Computed values

| Formula | Space group | System | Method | D(E) averaged from about 0.4 eV below to about 0.4 eV above E_F [states/eV per atom] |
|---|---|---|---|---|
| triclinic SrPt4ZnSb | P-1, #2 | V_Pt^0 defect (site 2 of 4), 42-atom supercell | HSE06 hybrid DFT | 0.274 |